DFT results

We ran DFT-PBEsol on rhombohedral AlIn$_4$P$_2$Sb$_3$ (space group No. 160) (remark: without LO-TO splitting) and found that its highest zone-center phonon is 415 cm⁻¹. When cubic trigold nitride (Au$_3$N) (space group No. 221) is calculated with rev-vdW-DF2, the volume is 19.8 Å³ per atom. We ran PBEsol+SOC on tetragonal Fe$_4$Y$_3$LaC$_4$ (space group No. 107) and found that its density of states within about 0.4 eV of the Fermi level is 0.857 states/eV per atom. When orthorhombic RuWV$_4$ (space group No. 65) (biaxially strained by -3% in the (001) plane) is calculated with PET-MAD-S 1.6 (machine-learned potential), the volume is 13.3 Å³ per atom. When cubic spinel zinc orthosilicate is calculated with MACE-MPA-0 (machine-learned potential), the lowest optical phonon at the zone centre (negative if imaginary) is 77.90 cm⁻¹. When monoclinic ScSeO$_3$Cl (space group No. 11) is calculated with DFT (r2SCAN), the formation energy is -2.07 eV per atom. We ran sX-LDA on orthorhombic InSc$_2$YN$_4$ (space group No. 47) (biaxially strained by +2.25% in the (010) plane) and found that its computed smallest direct gap is 1.462 eV. When tetragonal Pd$_3$NiCo$_4$Si$_4$ (space group No. 121) is calculated with PET-OMat-S (machine-learned potential), the formation energy is -0.24 eV per atom. We ran DFT (r2SCAN) on orthorhombic In$_4$AlGa$_2$P$_7$ (space group No. 44) and found that its volume is 23.3 Å³ per atom. When orthorhombic Lu$_2$LiO$_3$H (space group No. 71) is calculated with WC, the formation energy is -2.68 eV per atom. When orthorhombic AgSr$_2$ (space group No. 58) (at p = 2 GPa) is calculated with LDA (VWN), the density of states within about 0.2 eV of the Fermi level is 0.687 states/eV per atom. We ran optB88-vdW on orthorhombic Bi$_2$PtSr (space group No. 65) and found that its density of states within about 0.2 eV of the Fermi level is 0.241 states/eV per atom. When orthorhombic Cu$_5$Nb (space group No. 65) is calculated with HSE12s, the volume is 13.1 Å³ per atom. When rhombohedral RuLaSrBaO$_6$ (space group No. 146) is calculated with DFT (LDA) (remark: not the ground state), the formation energy is -2.75 eV per atom. We ran hybrid DFT (HSE06) on InBiO2 (space group P63/mmc) (-3.6% biaxial strain in the (11-20) plane) (remark: doubtful) and found that its energy relative to the unstrained cell is 35.29 meV/atom. When Zr2TaNb5O12 (space group P1) is calculated with AM05 (remark: doubtful: it includes the strain energy of another functional's geometry), the energy of mixing from ZrNb3O6 and ZrTa3O6 in the R-3 structure is -2.006 meV/atom. When Sc2B (space group R-3m) (on the lattice of Y2B) is calculated with SOGGA, the computed band gap is 0.00 eV. We ran DFT-PBEsol on HfZr2S6 (space group C2/m) and found that its volume is 22.0 Å³ per atom. We ran SevenNet-l3i5 (machine-learned potential) on tetragonal AgScMg$_2$ (space group No. 123) and found that its volume is 21.1 Å³ per atom. When orthorhombic BiCdEuK$_2$Sb (space group No. 24) is calculated with hybrid DFT (HSE06), the largest spin moment on one atom is 6.968 μB. We ran DD-PBE0 on monoclinic Al$_2$Sr$_3$As$_4$ (space group No. 15) (biaxially strained by +0.75% in the (100) plane) and found that its computed band gap is 1.83 eV. We ran CAM-B3LYP on tetragonal SnMg$_2$SiAs$_4$ (space group No. 82) and found that its volume is 25.4 Å³ per atom. We ran PET-OMat-S (machine-learned potential) on monoclinic NbTaMg$_4$N$_6$ (space group No. 5) and found that its formation energy is -1.10 eV per atom. We ran DFT (r2SCAN) on ScHfP2 (space group I41/amd) and found that its density of states within about 0.2 eV of the Fermi level is 0.323 states/eV per atom. When zinc blende beryllium selenide (space group No. 216) (biaxially strained by +0.5% in the (001) plane) is calculated with DFT (r2SCAN), the density is 4.223 g/cm³, the mean distance to the nearest neighbour is 2.240 Å, the shortest distance from Be to its first shell of neighbours is 2.240 Å, the longest distance from Be to its first shell of neighbours is 2.240 Å and the strain normal to the (001) plane is -0.389 %. Experimentally, unstrained BeSe (sphalerite, F-43m) has a density of 4.315 g/cm³. When CrCdAlF6 (space group P312) (on the lattice of CrCdInF6) is calculated with DFT (r2SCAN), the lowest optical phonon at the zone centre (negative if imaginary) is -95.22 cm⁻¹. We ran DFT-PBEsol on monoclinic HgNa$_2$SiS$_3$Te (space group No. 8) (remark: doubtful) and found that its mean electronic relative permittivity is 6.212 and its long-wavelength refractive index (mean over directions) is 2.493. We ran rVV10 on rhombohedral InSbGeTe$_4$ (space group No. 160) (biaxially strained by -2% in the (0001) plane) and found that its energy relative to the unstrained cell is 5.566 meV/atom and its mean in-plane stress, positive in tension is -1.431 GPa. When rhombohedral ZrHfAsP (space group No. 160) is calculated with PET-OMat-S (machine-learned potential), the bulk modulus is 130 GPa. When orthorhombic Au$_4$Sr$_4$As$_3$P (space group No. 44) (biaxially strained by -1.5% in the (001) plane) is calculated with DFT (LDA) (remark: doubtful: the gap is so narrow that the bands may be crossed or inverted), the computed smallest direct gap is 0.228 eV. When HfTaGe (space group Fmmm) is calculated with r2SCAN+SOC, the volume is 17.8 Å³ per atom. When monoclinic PbSn$_4$GeSi$_2$ (space group No. 8) is calculated with DFT (r2SCAN), the density is 5.619 g/cm³, the mean distance to the nearest neighbour is 2.598 Å, the lattice constant a is 14.56 Å, the lattice constant b is 4.354 Å, the lattice constant c is 7.674 Å and the β of the conventional cell is 99.89 °.